Simulation summary

HSE06 hybrid DFT predicts that Bi8S9 [R-3m] has a calculated SOC-corrected band gap of 0.00 eV.